{"compound": "H/Si(111) at a coverage of one H on every top-layer Si atom", "system": "etch step (*Si)SiI3 + H2O(g) → *SiH + SiI3(OH)(g) (H2O breaking the last Si-Si back bond), 1.15 nm² surface cell", "method": "transition-state theory on r2SCAN+rVV10", "remark": "this method missed its lab check on barriers; a lower path may exist", "log10 of the rate of crossing the barrier in s⁻¹ (from the gas at 1 Torr, per free site, 25 °C)": -24.5, "log10 of the rate of crossing the barrier in s⁻¹ (from the gas at 1 Torr, per free site, 250 °C)": -13.0, "log10 of the rate of crossing the barrier in s⁻¹ (from the gas at 1 Torr, per free site, 600 °C)": -6.8, "log10 of the rate constant of crossing the barrier in s⁻¹ (from the adsorbed state, 25 °C)": -19.4, "log10 of the rate constant of crossing the barrier in s⁻¹ (from the adsorbed state, 250 °C)": -6.7}
{"compound": "Si(001) 2×1 surface, H-terminated away from the reaction site, with one Ge atom in the nearest top-layer site of the same kind not bonded to the reaction site", "system": "reaction Si2H6(g) → SiH3* + SiH3* (dissociative adsorption) at the two atoms of one dimer (bare Si and bare Si), 2.36 nm² surface cell", "method": "transition-state theory on r2SCAN+rVV10", "remark": "this method missed its lab check on barriers", "log10 of the rate of crossing the barrier in s⁻¹ (from the gas at 1 Torr, per free site, 400 °C)": 1.1, "log10 of the rate of crossing the barrier in s⁻¹ (from the gas at 1 Torr, per free site, 600 °C)": 1.3, "log10 of the rate of crossing the barrier in s⁻¹ (from the gas at 1 Torr, per free site, 800 °C)": 1.4, "log10 of the rate of crossing the barrier in s⁻¹ (from the gas at 1 Torr, per free site, 1000 °C)": 1.6, "log10 of the rate constant of crossing the barrier in s⁻¹ (from the adsorbed state, 400 °C)": 8.8, "log10 of the rate constant of crossing the barrier in s⁻¹ (from the adsorbed state, 600 °C)": 9.5}
{"compound": "OH-terminated amorphous SiO2 (4.1 OH nm⁻²)", "system": "etch step (*O)Si(OH)3 + HCOOH(g) → *OH + Si(OCHO)(OH)3(g) (HCOOH breaking the last Si-O back bond; once the site has reacted with 2 H2O), at the Si atom initially coordinated to four O atoms at 1.61, 1.61, 1.63 and 1.65 Å, breaking the 1.63 Å bond, 1.45 nm² supercell", "method": "transition-state theory on HSE06-D3(BJ)//r2SCAN+rVV10 with a CCSD(T) cluster correction", "remark": "r2SCAN+rVV10 missed its lab check on barriers; a higher saddle may lie on the way; one patch of a glass that a learned potential made; one site of one small amorphous model; the products lie above the transition state; the surface is metastable, as it has a lower form", "log10 of the rate of crossing the barrier in s⁻¹ (from the gas at 1 Torr, per free site, 250 °C)": -10.1, "log10 of the rate of crossing the barrier in s⁻¹ (from the gas at 1 Torr, per free site, 600 °C)": -6.1, "log10 of the rate constant of crossing the barrier in s⁻¹ (from the adsorbed state, 25 °C)": -19.7, "log10 of the rate constant of crossing the barrier in s⁻¹ (from the adsorbed state, 250 °C)": -6.3, "log10 of the rate constant of crossing the barrier in s⁻¹ (from the adsorbed state, 600 °C)": 0.9}